First-principles data

Crystal  System  Theory  Remark  Reaction energy ΔE_r before product desorption, referenced to the separated reactants [eV]  Volatile by-product desorption energy [eV]
SiO2(101) (α-cristobalite, 4.9 single silanols/nm²)  reaction O-SiH2(NHtBu)* + HCOOH → O-SiH2(O2CH)* + tBuNH2 (co-reactant's ligand exchange; following O-H* + SiH2(NHtBu)2 → O-SiH2(NHtBu)* + tBuNH2; the grafted Si is bonded to one O of the surface), periodic cell with a 1.63 nm² cross section  HSE06-D3(BJ)//r²SCAN+rVV10 with a CCSD(T) cluster correction  not checked against measurements; the by-product is still bonded  -0.35  0.31